Computed values

triclinic H₇Na₅O₁₈Se₄ in P1̄, No. 2 by r2SCAN + spin-orbit coupling -> valence spin splitting 0.00 meV, valence spin splitting coefficient α 0.00 eV Å, conduction spin splitting 0.00 meV, conduction spin splitting coefficient α 0.00 eV Å